Crystal	Space group	Theory	Remark	Result
Ta3VPt4Al4	P-43m	PBEsol	-	shear modulus (Hill average) 79.54 GPa; Young's modulus (Hill average) 208.3 GPa; highest zone-centre vibration of the computed cell 330.3 cm⁻¹; energy of mixing from TaPtAl and VPtAl in the F-43m structure 10.37 meV/atom; Poisson's ratio (Hill average) 0.309; longitudinal speed of sound in a polycrystal 4.993 km/s
PtV₂Si₂	No. 127	MACE-MPA-0 (machine-learned potential)	-	shear modulus (Hill average) 87.80 GPa; Young's modulus (Hill average) 223.8 GPa; elastic constant C11 329.9 GPa; elastic constant C12 119.5 GPa; elastic constant C13 128.9 GPa; elastic constant C33 165.7 GPa
Sc3ZnS	Pm-3m	PET-OMAD-S (machine-learned potential)	-	shear modulus (Hill average) 41.08 GPa; Young's modulus (Hill average) 104.4 GPa; elastic constant C11 196.4 GPa; elastic constant C12 15.48 GPa; elastic constant C44 22.67 GPa; Poisson's ratio (Hill average) 0.271
Zn₃S₂Te	No. 186	Stillinger-Weber (force field)	-	shear modulus (Hill average) 36.90 GPa; Young's modulus (Hill average) 99.14 GPa; elastic constant C11 188.3 GPa; elastic constant C12 96.76 GPa; elastic constant C13 68.97 GPa; elastic constant C33 131.1 GPa
TiCu₂Ir	No. 25	MACE-MPA-0 (machine-learned potential)	-	shear modulus (Hill average) 54.94 GPa; Young's modulus (Hill average) 148.0 GPa; Poisson's ratio (Hill average) 0.347; longitudinal speed of sound in a polycrystal 4.590 km/s; transverse speed of sound in a polycrystal 2.221 km/s; elastic Debye temperature 310.7 K
Ag₂W₃Mo₃O₁₆	No. 5	SevenNet-l3i5 (machine-learned potential)	-	shear modulus (Hill average) 42.68 GPa; Young's modulus (Hill average) 116.0 GPa; Poisson's ratio (Hill average) 0.358; longitudinal speed of sound in a polycrystal 5.195 km/s; transverse speed of sound in a polycrystal 2.441 km/s; elastic Debye temperature 350.9 K
Sc₃MgGa₂	No. 123	PET-OMAD-S (machine-learned potential)	-	shear modulus (Hill average) 32.74 GPa; Young's modulus (Hill average) 83.63 GPa; elastic constant C11 89.79 GPa; elastic constant C12 53.28 GPa; elastic constant C13 55.43 GPa; elastic constant C33 65.22 GPa
ordered PtI₁.₂₅Br₀.₇₅	No. 1	PET-OMat-S (machine-learned potential)	-	shear modulus (Hill average) 2.74 GPa; Young's modulus (Hill average) 6.49 GPa; highest zone-centre vibration of the computed cell 222.4 cm⁻¹; energy of mixing from PtI2 and PtBr2 in the P21/c structure 2.040 meV/atom; Poisson's ratio (Hill average) 0.187; longitudinal speed of sound in a polycrystal 1.083 km/s
CdSc₂Ag	No. 123	PET-OMat-S (machine-learned potential)	-	shear modulus (Hill average) 30.89 GPa; Young's modulus (Hill average) 80.85 GPa; elastic constant C11 95.03 GPa; elastic constant C12 58.90 GPa; elastic constant C13 59.80 GPa; elastic constant C33 87.82 GPa
Sn₂GeSeS₂	No. 8	PET-MAD-S 1.6 (machine-learned potential)	doubtful: it relaxed to a cell whose proportions differ from the given one's by over 8%	shear modulus (Hill average) 15.24 GPa; Young's modulus (Hill average) 38.73 GPa; highest zone-centre vibration of the computed cell 252.5 cm⁻¹; Poisson's ratio (Hill average) 0.271; longitudinal speed of sound in a polycrystal 3.125 km/s; transverse speed of sound in a polycrystal 1.753 km/s
W7Ru	C2/m	SevenNet-0 (machine-learned potential)	-	shear modulus (Hill average) 30.05 GPa; Young's modulus (Hill average) 87.29 GPa; Poisson's ratio (Hill average) 0.453; longitudinal speed of sound in a polycrystal 4.384 km/s; transverse speed of sound in a polycrystal 1.292 km/s; elastic Debye temperature 174.0 K
RaPdI₆	No. 166	PET-MAD-S 1.6 (machine-learned potential)	-	shear modulus (Hill average) 8.44 GPa; Young's modulus (Hill average) 22.03 GPa; elastic constant C11 25.49 GPa; elastic constant C12 10.91 GPa; elastic constant C13 15.73 GPa; elastic constant C33 40.72 GPa
CaPd₇	No. 225	GFN1-xTB (tight binding)	-	shear modulus (Hill average) 37.05 GPa; Young's modulus (Hill average) 102.1 GPa; elastic constant C11 167.4 GPa; elastic constant C12 126.2 GPa; elastic constant C44 54.88 GPa; Poisson's ratio (Hill average) 0.378
LaAuCdSb₂	No. 156	PET-MAD-S 1.6 (machine-learned potential)	-	shear modulus (Hill average) 23.28 GPa; Young's modulus (Hill average) 60.43 GPa; elastic constant C11 102.0 GPa; elastic constant C12 40.21 GPa; elastic constant C13 28.43 GPa; elastic constant C33 65.36 GPa
Y2CuIr	P4/mmm	PET-OMAD-S (machine-learned potential)	-	shear modulus (Hill average) 40.27 GPa; Young's modulus (Hill average) 106.9 GPa; highest zone-centre vibration of the computed cell 193.2 cm⁻¹; energy of mixing from YIr and YCu in the Pm-3m structure -42.14 meV/atom; Poisson's ratio (Hill average) 0.328; longitudinal speed of sound in a polycrystal 4.135 km/s
Ga2B4As3Sb3	P3m1	PET-OMat-S (machine-learned potential)	-	shear modulus (Hill average) 58.82 GPa; Young's modulus (Hill average) 143.0 GPa; elastic constant C11 166.9 GPa; elastic constant C12 40.90 GPa; elastic constant C13 36.67 GPa; elastic constant C33 194.5 GPa
BAl4As4Sb	Imm2	PET-OMAD-S (machine-learned potential)	-	shear modulus (Hill average) 36.44 GPa; Young's modulus (Hill average) 93.23 GPa; Poisson's ratio (Hill average) 0.279; Vickers hardness (empirical estimate) 5.502 GPa; longitudinal speed of sound in a polycrystal 5.401 km/s; transverse speed of sound in a polycrystal 2.989 km/s
NiWF₆	No. 148	MACE-MPA-0 (machine-learned potential)	-	shear modulus (Hill average) 18.04 GPa; Young's modulus (Hill average) 44.17 GPa; elastic constant C11 42.19 GPa; elastic constant C12 4.78 GPa; elastic constant C13 25.16 GPa; elastic constant C33 74.89 GPa
Ba₂AsI	No. 160	MACE-MPA-0 (machine-learned potential)	-	shear modulus (Hill average) 12.19 GPa; Young's modulus (Hill average) 29.62 GPa; elastic constant C11 37.12 GPa; elastic constant C12 11.91 GPa; elastic constant C13 5.94 GPa; elastic constant C33 34.54 GPa
KScTe₂	No. 164	PET-OMAD-S (machine-learned potential)	-	shear modulus (Hill average) 19.49 GPa; Young's modulus (Hill average) 48.32 GPa; elastic constant C11 55.90 GPa; elastic constant C12 17.14 GPa; elastic constant C13 18.04 GPa; elastic constant C33 60.43 GPa
ScNbO₄	No. 30	PBEsol	-	shear modulus (Hill average) 65.92 GPa; Young's modulus (Hill average) 174.5 GPa; Poisson's ratio (Hill average) 0.324; longitudinal speed of sound in a polycrystal 7.226 km/s; transverse speed of sound in a polycrystal 3.691 km/s
PbCu₂O₃	No. 65	MACE-MPA-0 (machine-learned potential)	-	shear modulus (Hill average) 26.92 GPa; Young's modulus (Hill average) 72.75 GPa; Poisson's ratio (Hill average) 0.351; longitudinal speed of sound in a polycrystal 3.976 km/s; transverse speed of sound in a polycrystal 1.905 km/s; elastic Debye temperature 263.0 K
ordered Mg₀.₅Cd₀.₅Se	No. 122	r2SCAN	-	shear modulus (Hill average) 16.53 GPa; Young's modulus (Hill average) 44.73 GPa; elastic constant C11 62.94 GPa; elastic constant C12 44.50 GPa; elastic constant C13 44.52 GPa
Na₂AgF₃	No. 71	PET-MAD-S 1.6 (machine-learned potential)	-	shear modulus (Hill average) 20.88 GPa; Young's modulus (Hill average) 55.72 GPa; Poisson's ratio (Hill average) 0.334; longitudinal speed of sound in a polycrystal 4.358 km/s; transverse speed of sound in a polycrystal 2.175 km/s; elastic Debye temperature 307.2 K
In₅N₂P₃	No. 160	PBEsol	-	shear modulus (Hill average) 32.27 GPa; Young's modulus (Hill average) 85.37 GPa; elastic constant C11 124.2 GPa; elastic constant C12 55.48 GPa; elastic constant C13 52.03 GPa; elastic constant C33 158.2 GPa
BaMgSe2	Pmmn	PET-MAD-S 1.6 (machine-learned potential)	-	shear modulus (Hill average) 22.52 GPa; Young's modulus (Hill average) 57.58 GPa; highest zone-centre vibration of the computed cell 293.9 cm⁻¹; Poisson's ratio (Hill average) 0.279; longitudinal speed of sound in a polycrystal 3.996 km/s; transverse speed of sound in a polycrystal 2.214 km/s
B3N2P	I-4m2	GFN1-xTB (tight binding)	-	shear modulus (Hill average) 231.2 GPa; Young's modulus (Hill average) 542.6 GPa; elastic constant C11 621.2 GPa; elastic constant C12 54.80 GPa; elastic constant C13 151.4 GPa
InAl2P2As	I-4m2	PET-OMAD-S (machine-learned potential)	-	shear modulus (Hill average) 34.47 GPa; Young's modulus (Hill average) 89.09 GPa; elastic constant C11 127.4 GPa; elastic constant C12 32.08 GPa; elastic constant C13 55.60 GPa; elastic constant C33 101.4 GPa
ZnHgSn₂As₄	No. 82	LDA	-	shear modulus (Hill average) 30.64 GPa; Young's modulus (Hill average) 78.97 GPa; highest zone-centre vibration of the computed cell 238.0 cm⁻¹; energy of mixing from HgSnAs2 and ZnSnAs2 in the I-42d structure 4.604 meV/atom; Poisson's ratio (Hill average) 0.289; longitudinal speed of sound in a polycrystal 3.992 km/s
Cs₃Tl₂InO₆	No. 12	MACE-MPA-0+D3(BJ) (machine-learned potential)	-	shear modulus (Hill average) 29.91 GPa; Young's modulus (Hill average) 79.51 GPa; highest zone-centre vibration of the computed cell 402.6 cm⁻¹; energy of mixing from CsTlO2 and CsInO2 in the R-3m structure -3.894 meV/atom; Poisson's ratio (Hill average) 0.329; longitudinal speed of sound in a polycrystal 3.882 km/s
Ag₂Cu₂Sn	No. 107	MACE-MPA-0 (machine-learned potential)	-	shear modulus (Hill average) 13.03 GPa; Young's modulus (Hill average) 37.09 GPa; elastic constant C11 89.73 GPa; elastic constant C12 85.57 GPa; elastic constant C13 75.24 GPa; elastic constant C33 80.76 GPa
Rh2InSn3	Fmm2	MACE-MPA-0 (machine-learned potential)	-	shear modulus (Hill average) 43.75 GPa; Young's modulus (Hill average) 114.6 GPa; highest zone-centre vibration of the computed cell 164.6 cm⁻¹; energy of mixing from RhSn2 and RhIn2 in the I4/mcm structure 6.731 meV/atom; Poisson's ratio (Hill average) 0.310; longitudinal speed of sound in a polycrystal 4.126 km/s